Computed values

methylated amorphous SiO2 with 2.8 Si-CH3/nm² and 1.4 OH/nm² (model of SiOCH), reaction O-H* + HfCl4 → O-HfCl3* + HCl, at a gas pressure of 10 Pa, in a 1.45 nm² simulation cell by transition-state theory on HSE06-D3(BJ)//r²SCAN+rVV10 (remark: r2SCAN+rVV10 missed its lab check on sticking probabilities; one patch of a glass that a learned potential made; the slab may have a lower form) -> log10 of the site-normalised net rate (s⁻¹) at 150 °C, parallel reactions not considered 4.1, log10 of the site-normalised net rate (s⁻¹) at 250 °C, parallel reactions not considered 3.6, log10 of the site-normalised net rate (s⁻¹) at 350 °C, parallel reactions not considered 3.1, log10 of the site-normalised net rate (s⁻¹) at 450 °C, parallel reactions not considered 2.6